First-principles data

| compound | case | method | remark | indium-115 isotropic HFC constant [MHz] | ¹¹⁵In dipolar hyperfine coupling T (A∥ = A_iso + 2T) [MHz] |
|---|---|---|---|---|---|
| bixbyite indium(III) oxide | Hf_In–Mg_In, charge +1, spin 1/2, on the In site with 6 O at a mean 2.18 Å and the In site with 6 O at a mean 2.19 Å, about C1 symmetry, nucleus: In with 6 O at 2.12 to 2.29 Å, 2.29 Å from the atom with the most spin | DD-PBE0 on HSE06 geometries | the isotropic part lacks core polarization | -48.6 | -2.21 |